Computed values

HSE03 predicts that a (010)-oriented surface of cesium chloride CsCl2 [C2/m, no. 12] (9.4 Å slab) (remark: doubtful: it includes the strain energy of another functional's geometry) has a surface formation energy of 0.22 J/m².
SOGGA gives a (001)-oriented surface of intermetallic YbNiGa [Pnma, no. 62] (14.7 Å slab) (remark: doubtful: it includes the strain energy of another functional's geometry) a surface formation energy of 1.41 J/m².
DFT (LDA) gives a (111)-oriented surface of intermetallic CuSn2 [Fm-3m, no. 225] (11.1 Å slab) (remark: doubtful: it includes the strain energy of another functional's geometry) a surface formation energy of 0.66 J/m².
DFT (r2SCAN) gives a (110)-oriented surface of intermetallic YNb2Ru3 [P4/mmm, no. 123] (6.7 Å slab) a surface formation energy of 2.01 J/m².
vdW-DF-C09 gives a (101)-oriented surface of intermetallic MnAu4Ag [P4/mmm, no. 123] (6.3 Å slab) (remark: not the ground state; doubtful: it includes the strain energy of another functional's geometry) a surface formation energy of 1.91 J/m².
DFT (r2SCAN) gives a (110)-oriented surface of intermetallic Hf2TiRh3 [P4/mmm, no. 123] (8.7 Å slab) a surface formation energy of 1.74 J/m².
rSCAN gives a (100)-oriented surface of tin platinum oxide SnPtO4 [Cmmm, no. 65] (9.8 Å slab) (remark: doubtful: it includes the strain energy of another functional's geometry) a surface formation energy of 1.80 J/m².
r²SCAN+rVV10 predicts that a (110)-oriented surface of Zn2SeTe [I-42d, no. 122] (18.6 Å slab) has a surface formation energy of 0.49 J/m².
DFT (r2SCAN) gives a (100)-oriented surface of ScCuOS [P4/nmm, no. 129] (3.6 Å slab) a surface formation energy of 0.70 J/m².
hybrid DFT (HSE06) predicts that a (10-10)-oriented surface of intermetallic Cu5In [P-62m, no. 189] (15.9 Å slab) (remark: doubtful: it includes the strain energy of another functional's geometry) has a surface formation energy of 1.41 J/m².
HSEsol predicts that a (11-20)-oriented surface of Nb4InC2P [P-6m2, no. 187] (8.0 Å slab) (remark: doubtful: it includes the strain energy of another functional's geometry) has a surface formation energy of 2.77 J/m².
vdW-DF2 predicts that a (110)-oriented surface of intermetallic Ba2SrZn [P4mm, no. 99] (5.7 Å slab) (remark: doubtful: it includes the strain energy of another functional's geometry) has a surface formation energy of 0.31 J/m².